Calculated properties

compound  symmetry  case  method  remark  result
Al(N(CH3)2)2Cp adsorbed on Al/Cu-terminated θ-CuAl2(101)  -  -  detailed balance with unit sticking on r2SCAN+rVV10//rev-vdW-DF2  the same calculation in rev-vdW-DF2 missed its lab check on binding energies; the surface itself rearranges  log10 of the desorption rate constant in s⁻¹ (200 °C) -6.9; log10 of the desorption rate constant in s⁻¹ (300 °C) -2.1; log10 of the desorption rate constant in s⁻¹ (400 °C) 1.2
the reaction C2H2* → CHC* + H* on Al-terminated D023-ZrAl3(110)  -  -  RPBE//rev-vdW-DF2  -  activation barrier from the adsorbed reactant 1.67 eV; energy of the transition state relative to the gas-phase reactant -0.19 eV
amorphous indium gallium oxide with an atomic In:Ga ratio of 1:5  -  O atom (neighbours Ga at 1.88 Å (which has 4 O), Ga at 1.89 Å (4 O), Ga at 1.98 Å (4 O); 2.21 Å from the defect) at an O vacancy (charge +2; the missing O was bonded to 1 In and 2 Ga; nearest metals Ga at 2.1 Å, Ga at 2.4 Å, In at 2.5 Å, Ga at 3.6 Å and Ga at 3.6 Å)  r2SCAN  such values missed their lab check; a learned potential made the glass; includes a lasting rearrangement of the glass  quadrupole coupling C_Q of ¹⁷O 7.07 MHz; field-gradient asymmetry η 0.42
Si–Ge bond oxidation by aqueous H₂O₂/HF in the Si(GeH₃)₂(OH)-GeH₃ cluster model of SiGe  -  1 mol dm⁻³ preassociated etchant, 3 further water molecules treated explicitly, oxidation in more than one elementary step  LC-ωPBE-D3(BJ)/SMD//B3LYP-D4  this method missed its lab check  Gibbs energy of the reactant complex relative to the separated reactants (25 °C) 17.8 kJ/mol; Gibbs energy of the first transition state relative to the separated reactants (Si-O forms and 2 H transfers, 25 °C) 74.8 kJ/mol; Gibbs energy of the intermediate relative to the separated reactants (adduct, 25 °C) 40.9 kJ/mol; Gibbs energy of the product complex relative to the separated reactants (25 °C) -433.7 kJ/mol
Th diffusion along the Σ3 (111)[1-10] symmetric tilt grain boundary in fcc Ir  -  -  PBEsol  the same calculation in r2SCAN missed its lab check  segregation energy from its most stable site in bulk Ir (negative if bound) -0.21 eV
calcium- and niobium-codoped wurtzite GaN, with 8.33% and 4.17% of cation sites occupied, respectively  -  cell and ions relaxed to zero stress, single Ga₄₂Ca₄Nb₂N₄₈ SQS cell  r2SCAN+rVV10  -  mean Born effective charge of N (perpendicular to c) -2.69 e; mean Born effective charge of N (along c) -2.82 e
reaction SiBrI₂* → SiI₂* + Br* on Si-terminated ZrSi₂(021) (axes c < a < b)  -  -  optB88-vdW//rev-vdW-DF2  not checked against measurements  reaction energy (each species adsorbed separately) -0.77 eV
rutile tin dioxide  -  nitrogen substitutional on oxygen (N_O), net spin moment: 1 μB for charge +4, 2 μB for charge +3, metastable defect configuration for charge +4  HISS  it has rearranged away from the named sites; the same atoms are lower as another defect; one charge is never the lowest (negative U); an unsure charge correction; from an extrapolated curve; such values missed their lab check  relaxation energy (charge +4, from the geometry of charge +3) 2.85 eV; relaxation energy (charge +3, from the geometry of charge +4) 5.00 eV
the gas-phase ligand exchange MoF5 + TiCl4 → MoClF4 + TiCl3F  -  -  CCSD(T)//ωB97X-D3(BJ)  not checked against measurements  reaction enthalpy at 298 K -23.5 kJ/mol
Si₂N₂O glass  -  reaction Si-O + CH3OH → Si-OCH3 + H-O of one molecule with one Si-O bond, at one Si–O–Si linkage of 122°, 1.63 Å breaking bond selected for a low-energy saddle point, target Si bonded to 3 O and 1 N, leaving O to 2 Si  PBE0-D3(BJ) on r2SCAN+rVV10 geometries  barely checked against measurements; a learned potential made the glass; probably about 0.2 eV too low, to judge by coupled cluster on molecules; the attacked bond doesn't fully break  transition-state energy (relative to the free gas and the empty glass) -0.08 eV; activation barrier (from the molecule's lowest state beside the bond) 0.57 eV
diamond cubic silicon  Fd-3m  substitutional tungsten dopant (W_Si), charge -1, spin 1/2, about D2d symmetry, nucleus: Si with 4 Si at 2.35 to 2.36 Å, 3.87 Å from the atom with the most spin, mean of 4 alike  PBEsol on HSE06 geometries  -  net spin on the atom (in its Voronoi cell) 0.022 electrons
clean Mo(110) surface  -  surface Mo atom (bonded to 10 Mo, and to Ti of the adsorbate; level with the adsorbate-free surface's top heavy atom; one of 2 alike) beside the adsorbed product of the step Ti(NMe2)3* → Ti(NMe2)2* + NMe2* (earlier: Ti(NMe2)4 dissociates at its bond to NMe2), adsorbate coverage of 0.89 per nm²  RPBE ΔSCF on r2SCAN+rVV10 geometries  its lab check passed, but had no case like this; the product may have lower forms  core-level Mo 3d5/2 binding energy (from the Fermi level, calibrated to one measured line) 227.49 eV; core-level Mo 3d5/2 binding-energy shift (relative to the substrate's own line) -0.41 eV